Q: What does rVV10 give for monoclinic Bi3SbS4F4 (Pm)?
A: The theoretical band gap is 1.58 eV.

Q: What does HSE12s give for monoclinic Ba4As2ClBr (P2/m)?
A: The theoretical band gap is 1.73 eV.

Q: What does r²SCAN give for cubic Ta3PtN (Pm-3m) (constrained to the V3PtN lattice)?
A: The theoretical band gap is 0.00 eV.

Task: estimate the PBE0-1/3 result for monoclinic Cd6Se4TeS (Cm).
Answer: theoretical band gap 2.35 eV

Task: estimate the HISS result for tetragonal KAgC2 (P4/mmm).
Answer: theoretical band gap 3.75 eV

Task: estimate the HSE06 result for rhombohedral V2Se3 (R-3c) (remark: not the ground state; doubtful).
Answer: theoretical band gap 0.00 eV

Task: estimate the HSE06 result for Ba3SrTa2S9 (P-3m1).
Answer: theoretical band gap 1.42 eV

Task: estimate the r2SCANh result for trigonal ScAl5N6 (P3m1) (biaxial ε_∥ = +3%, (0001) plane).
Answer: theoretical band gap 4.10 eV

Q: What does LDA give for trigonal Zr3S2Se2Te2 (P3m1)?
A: The theoretical band gap is 0.00 eV.

Q: What does HSE06 give for cubic CaIn2S4?
A: The theoretical band gap is 2.75 eV.
As measured, it has a band gap of 1.98 eV.

Task: estimate the SCAN+rVV10 result for GaAl6P3As4 (C2/m).
Answer: theoretical band gap 0.00 eV

Q: What does GLLB-SC give for orthorhombic Cu2CdHfSe2Te2 (Fmm2) (biaxial ε_∥ = +1%, (001) plane)?
A: The theoretical band gap is 1.60 eV.

Task: estimate the HSE06 result for rhombohedral BaSrAsI (R3m) (biaxial ε_∥ = -0.8%, (11-20) plane).
Answer: theoretical band gap 2.02 eV

Task: estimate the r2SCAN+D3(BJ)-ATM result for MgGeP2 (I-42d) (+2% biaxial strain in the (100) plane, other dimensions held).
Answer: theoretical band gap 1.75 eV
When unstrained MgGeP2 (sphalerite, F-43m) is measured, the band gap is 2.0 eV.

Q: What does WC give for trigonal MgZn2S3 (P3m1) (biaxial ε_∥ = +0.5%, (0001) plane)?
A: The theoretical band gap is 2.16 eV.

Q: What does LDA give for CrFeCoSi (F-43m)?
A: The theoretical band gap is 0.00 eV.